Computed values

* β-Si3N4(0001) with 6.0 F and 6.0 NH per nm², surface F atom (bonded to Si, and to Al of the adsorbate; level with the adsorbate-free surface's top heavy atom) beside intact adsorbed AlMe2(OiPr), coverage 0.67 per nm²: r2SCAN+rVV10 (remark: at best metastable, as a reacted form is lower) interatomic distance between bonded F and Si atoms 1.64 Å, fluorine–aluminum bond distance to the adsorbate 1.98 Å
* adsorbate-free β-Ga₂O₃(010), F atom (in F3Si; bonded to Si, and to Ga of the surface) of reacted SiF4 (split into F3Si (on Ga and O) and F (on Ga)), surface coverage 0.73 nm⁻²: r2SCAN+rVV10 (remark: the surface is metastable, as it has a lower form; other products may be lower) interatomic distance between bonded F and Si atoms 1.63 Å, bond length between adsorbate F and surface Ga 2.13 Å, vertical distance above the highest heavy atom of the adsorbate-free surface 1.4 Å
* clean Mo(110), F atom (bonded to Si, and to Mo of the surface) of intact adsorbed SiMe3F, surface coverage 0.89 nm⁻²: r2SCAN+rVV10 (remark: at best metastable, as a reacted form is lower) interatomic distance between bonded F and Si atoms 1.65 Å, bond length between adsorbate F and surface Mo 2.33 Å, vertical distance above the highest heavy atom of the adsorbate-free surface 2.4 Å
* hydroxylated monoclinic HfO2(-111), with 2.3 terminal OH and 2.3 bridging OH per nm², F atom (bonded to Si) of intact adsorbed SiF2, coverage 0.76 per nm²: r2SCAN+rVV10 interatomic distance between bonded F and Si atoms 1.61 Å, vertical distance above the highest heavy atom of the adsorbate-free surface 2.2 Å